First-principles data

## Co₃Pd (P6₃/mmc, #194)
MEAM (force field) results
elastic constant C44: 90.03 GPa
VRH Poisson's ratio: 0.294
polycrystalline longitudinal elastic wave velocity vl: 6.753 km/s
polycrystalline shear wave velocity: 3.649 km/s
Debye temperature (elastic): 527.2 K

## Ir₂PdSn₄ (R-3m, #166)
DFT-PBEsol results
minimum optical phonon frequency ω_min at the Γ point (imaginary modes negative): 66.01 cm⁻¹

## Sc2O2ClBr (Pmm2), sheet, 1 layer
HSE06+D3 results
effective mass of electrons: 1.13 mₑ

## Mg₃Rh₂Y₃Zn (10-10) surface (P-62m, #189), 6.4 Å thick film
DFT-HSE06 results
vacuum work function: 3.16 eV

## Co₄Ge₆Hf (I-42m, #121)
DFT-PBEsol results
atomic volume: 14.5 Å³/atom

## Sc₆SiSn₂ (10-10) surface (P-62m, #189), 19.9 Å thick film
PET-OMAD-S (machine-learned potential) results
E_surf: 1.30 J/m2

## Mg3ZnGe2O8 (R-3m)
vdW-DF-C09 results
formation energy referenced to the Fd-3m phases of Mg₂GeO₄ and Zn₂GeO₄: -4.282 meV atom⁻¹

## GaInSSe (Pmn2₁, #31)
DFT-PBEsol results
minimum optical phonon frequency ω_min at the Γ point (imaginary modes negative): 44.79 cm⁻¹